crystal & space group & functional & E$_f$ [eV atom⁻¹] \\
\hline
Mg$_2$Cd$_5$S$_7$ & R3m & hybrid DFT (HSE06) & -1.01 \\
Ba$_2$AuAs & Fm$\bar{3}$m & AM05 & -1.02 \\